Calculated properties

HSE06 on r²SCAN geometries gives α-Ga2O3 (R-3c) with Ti on 3.12% of the Ga sites (1.3×10²¹ cm⁻³) (periodic array of neutral dopants, at the undoped r2SCAN lattice, site symmetry 1, no spin-orbit coupling) (remark: not checked against measurements; another form is close in energy, and other methods may prefer it) a mean energy of the 2nd-lowest spin-minority Ti d-like level in the CB above the VB edge of 7.87 eV, a bottom of the second-lowest minority-channel Ti d state in the conduction band, referenced to the valence band top of 7.73 eV, an upper edge of the second-lowest minority-spin Ti d level in the conduction band relative to the VBM of 8.05 eV, an occupation of the second-lowest minority-spin Ti d level in the CB of 0.0 % and a Ti character of the second-lowest minority-spin Ti-d level in the CB of 47 %.